compound; symmetry; functional; remark; result
P2_1/m ZrSe3 (001)/R-3m Bi2GeTe4 (0001) junction; -; r²SCAN+rVV10; -; "interfacial work of separation 0.296 J/m^2; shortest distance across the interface 3.80 Å; interfacial dipole energy -0.0402 eV"
TlAgCa; P-6m2; r²SCAN; -; magnetic moment 0.00 μ_B/atom
P4/mmm MnPd(001) on I-43d Y2C3(100); -; r²SCAN+rVV10; -; shortest distance across the interface 1.93 Å
P6_3/mmc Ti2AlN (0001)/R-3m Ca2AsI (0001) junction; -; r²SCAN+rVV10; -; "shortest distance across the interface 2.66 Å; interfacial dipole energy 0.747 eV"
Ta(110) on LaOBr(001) (matlockite structure); -; r²SCAN+rVV10; -; equilibrium interfacial distance d_0 2.30 Å
Zr5HfC5; Cm; r²SCAN; -; bulk modulus 195 GPa
Fm-3m Cu (100)/P2_1/c Ca3WO6 (001) junction; -; r²SCAN+rVV10; this method failed a lab check: work of separation; interfacial work of separation 1.21 J/m^2
P6_3/mmc AuSn (10-10)/P6_3/mmc Mg (0001) junction; -; r²SCAN+rVV10; -; "interfacial work of separation 1.34 J/m^2; shortest distance across the interface 2.68 Å; contact potential difference V_CPD 0.415 eV"
CdP2; Pna21; r²SCAN+rVV10; -; ΔH_f -0.18 eV/atom
P4/mmm SrNb4O6 (001)/P4_12_12 Ti5Si4 (001) junction; -; r²SCAN+rVV10; -; "interfacial work of separation 1.90 J/m^2; shortest distance across the interface 1.90 Å; contact potential difference V_CPD -0.524 eV"
SrHfO3/CaHfO3 on KTaO3(001); -; a dielectric-dependent hybrid + SOC; -; "ΔE_v (first layer relative to the second layer) -0.0602 eV; calculated band gap E_g of the first layer 6.31 eV; calculated band gap E_g of the second layer 6.70 eV"
TiAl on InP(001); -; r²SCAN; -; energy per unit interface area 0.0874 J/m^2